Simulation summary

At the r2SCAN+rVV10 level, free-standing 2H-WSe₂ ML with Nb at one W site and an H atom adsorbed beside it (remark: the same atoms are lower as another defect; not checked against measurements) shows a formation energy when neutral (from bcc Nb, H2 gas and bcc W) of -0.41 eV.
At the r2SCAN+rVV10 level, In substitutional at the S site of freestanding single-layer 2H-MoS₂ (remark: a lower bound, as the guest's own compounds aren't counted; not checked against measurements) shows an E_form (neutral, Mo-rich, solid In reservoir) of 1.59 eV and an E_form (neutral, S-rich, solid In reservoir) of 2.98 eV.